zincblende BP [F4̄3m], point defect Hᵢ, charge state -1, free-carrier scattering neglected, defect concentration 1 × 10²⁰ cm⁻³
functional: PBEsol (partly with r2SCAN force constants) + T-matrix and Boltzmann transport
remark: the same calculation in r2SCAN missed its lab check on dopants that give free carriers; from a small supercell, whose images affect the defect strongly
loss of lattice thermal conductivity (LTC) at 300 K: 35 %
Δ(1/κ) at 300 K: 1.1 m K/kW

wurtzite AlN [P63mc], Pb on Al's site, charge +1, no free-carrier scattering, 1e20 defects/cm³, averaged over directions
functional: r2SCAN + T-matrix and Boltzmann transport
remark: this method missed its lab check on dopants that give free carriers; the defect's scattering is probably a little low
loss of lattice thermal conductivity (LTC) at 300 K: 66 %
Δ(1/κ) at 300 K: 5.7 m K/kW